Task: estimate the r²SCAN result for tetragonal Er1 Ni2 Si2 (I4/mmm).
Answer: formation energy per atom -0.9 eV per atom

Q: What does r2SCAN+rVV10 give for trigonal Hf1 Mg2 N2 (P-3m1)?
A: The formation energy per atom is -1.3 eV per atom.